{"compound": "Ti", "system": "(0001) film, about 14 Å thick", "method": "PBE", "density of states within about 0.2 eV of the Fermi energy [states/eV per atom]": 1.522}
{"compound": "HfSnSe2Te2", "space_group": "Pm, no. 6", "method": "LDA", "density of states within about 0.2 eV of the Fermi energy [states/eV per atom]": 0.242}
{"compound": "NaCl-type tin monophosphide(001) surface", "system": "film thickness 11.2 Å", "method": "PBE", "density of states within about 0.2 eV of the Fermi energy [states/eV per atom]": 0.443}
{"compound": "TiAl4", "space_group": "Immm", "system": "(001) surface, 14.0 Å film", "method": "WC", "density of states within about 0.2 eV of the Fermi energy [states/eV per atom]": 0.826}
{"compound": "ZrPtSi2", "space_group": "Pmn2_1, no. 31", "method": "optB86b-vdW", "density of states within about 0.2 eV of the Fermi energy [states/eV per atom]": 0.284}
{"compound": "WTa2(010) surface", "space_group": "Fmmm, no. 69", "system": "film thickness 4.6 Å", "method": "PBEsol", "density of states within about 0.2 eV of the Fermi energy [states/eV per atom]": 1.270}
{"compound": "IrTe2", "space_group": "P-3m1", "system": "(10-10) surface, 3.4 Å film", "method": "optB88-vdW", "density of states within about 0.2 eV of the Fermi energy [states/eV per atom]": 1.565}
{"compound": "CoAuSi2(100) surface", "space_group": "Pmn2_1, no. 31", "system": "film thickness 3.5 Å", "method": "PBEsol", "density of states within about 0.2 eV of the Fermi energy [states/eV per atom]": 0.491}
{"compound": "CrTiHfN3(110) surface", "space_group": "I4mm, no. 107", "system": "film thickness 4.3 Å", "method": "LDA", "density of states within about 0.2 eV of the Fermi energy [states/eV per atom]": 0.355, "spin polarization near the Fermi level [%]": -20.88, "highest spin moment of any atom [μ_B]": 1.610}
{"compound": "LiCu2Cd(10-10) surface", "space_group": "P6_3/mmc, no. 194", "system": "film thickness 11.0 Å", "method": "PBEsol", "density of states within about 0.2 eV of the Fermi energy [states/eV per atom]": 0.335}
{"compound": "LiCdSn(11-20) surface", "space_group": "P6_3/mmc, no. 194", "system": "film thickness 9.6 Å", "method": "PBE", "density of states within about 0.2 eV of the Fermi energy [states/eV per atom]": 0.333}
{"compound": "Ti2InN3(10-10) surface", "space_group": "P-3m1, no. 164", "system": "film thickness 10.6 Å", "method": "PBE", "density of states within about 0.2 eV of the Fermi energy [states/eV per atom]": 0.306}